1. Si(100)-(2×1), with one F on each dimer atom, etch step (*Si)SiF3 + Cl(g) → *Si• + SiClF3(g) (Cl• breaking the last Si-Si back bond; once the site has reacted with 2 F2), 1.18 nm² cell: transition-state theory on RPBE//r2SCAN+rVV10 (remark: r2SCAN+rVV10 missed its lab check on barriers; a barrierless path may exist; semilocal DFT tends to lower or remove radicals' barriers; without the halogen atom's spin-orbit coupling) base-10 logarithm of the forward rate per unoccupied site in s⁻¹, from the gas at 1 Torr, 25 °C 1.4, base-10 logarithm of the forward rate per unoccupied site in s⁻¹, from the gas at 1 Torr, 250 °C 2.7, base-10 logarithm of the forward rate per unoccupied site in s⁻¹, from the gas at 1 Torr, 600 °C 3.4
2. a-InGaZnO (In:Ga:Zn = 1:4:1), Zn atom (bonded to 4 O at 1.92 to 2.08 Å), defect-free, melt-quenched sample 6: HSE06 on r2SCAN geometries (remark: such values missed their lab check; a learned potential made the glass) ⁶⁷Zn quadrupole coupling C_Q (eQV_zz/h) -24.1 MHz
3. atomic Si adsorbed on Si-terminated NbSi2(10-12) precovered with 3.9 N per nm², 1.53 nm² cell: RPBE//rev-vdW-DF2 (remark: the same calculation in rev-vdW-DF2 missed its lab check on clean surfaces; the surface itself rearranges; the layer rearranges into a lower form than its reference; the search may have missed a lower arrangement of the layer) E<sub>form</sub> using SiH<sub>4</sub> gas and H<sub>2</sub> gas as references 0.28 eV, ΔE<sub>ads</sub> relative to the clean surface (positive = weaker adsorption) 0.42 eV
4. (100)-oriented Si<sub>0.5</sub>Ge<sub>0.5</sub> with a 2×1 surface whose dimer atoms each carry one F, etch step F2(g) → F (on a further Si) + F (on the site's own Si), with the surface's Ge-Si and Si-Ge parted (the first reaction of F2 near the Si-Si back bond of (*Ge)(*Si)SiF2; once the site has reacted with 1 F2), at a site with one Si that starts bonded to F at 1.59, F at 1.59, Si at 2.34 and Ge at 2.38 Å, 1.22 nm² cell: RPBE//r2SCAN+rVV10 (remark: r2SCAN+rVV10 missed its lab check on barriers; another bond may react more easily; one random arrangement of the alloy; the saddle may be that of another motion) E(TS) − E(adsorbed reactants) 0.03 eV, saddle-point energy relative to the separated-reactant asymptote 0.22 eV, E<sub>a</sub> (reverse) 6.31 eV, overall activation barrier ΔE‡ (largest uphill difference between any state and a subsequent one) 0.22 eV
5. TiSi<sub>2</sub> (P6<sub>2</sub>22, No. 180), C40 crystal, stretched in the [0001] direction, cell otherwise free to relax: DFT (PBEsol) (remark: past the first instability in r2SCAN) Cauchy stress at 12.5% tensile strain 32.1 GPa, Cauchy stress at 15% tensile strain 34.5 GPa, Cauchy stress at 17.5% tensile strain 35.9 GPa, Cauchy stress at 20% tensile strain 36.2 GPa, Cauchy stress at 22.5% tensile strain 35.7 GPa, Cauchy stress at 25% tensile strain 34.1 GPa
6. CF<sub>2</sub> on the clean rutile GeO<sub>2</sub>(110) surface, molecularly adsorbed at 0.93 per nm²: rev-vdW-DF2//r2SCAN+rVV10 (remark: not checked against measurements; depends on the slab's thickness) adsorption energy E<sub>ads</sub> (negative = exothermic) -2.02 eV
7. clean titanium (0001) surface, reaction AlMe3 → AlMe2* + Me* (dissociative adsorption), surface cell area 1.19 nm²: rev-vdW-DF2//r2SCAN+rVV10 (remark: not checked against measurements; its electronic state is in doubt; r2SCAN+rVV10's magnetism here may be an artefact) E<sub>ads</sub> before reaction (negative = bound) -2.54 eV, ΔE<sub>rxn</sub> from the separated reactants to the product, at the most favourable site found -2.80 eV
8. SiH<sub>3</sub>* on F-precovered Ir(211), 12.8 F nm⁻², 1.09 nm² surface supercell: r2SCAN+rVV10//rev-vdW-DF2 (remark: the same calculation in rev-vdW-DF2 missed its lab check on clean surfaces; the layer rearranges into a higher form than its reference, and a lower one may exist; a pose with a barely broken bond is lower; an adsorbed state may be short-lived) E<sub>form</sub> using SiH<sub>4</sub> gas and H<sub>2</sub> gas as references -1.75 eV